Q: What does HSE06@PBE give for tetragonal ordered In0.25Ga0.25Al0.5N (I-4) (at 2.5 GPa)?
A: The calculated VBM–CBM gap is 3.39 eV.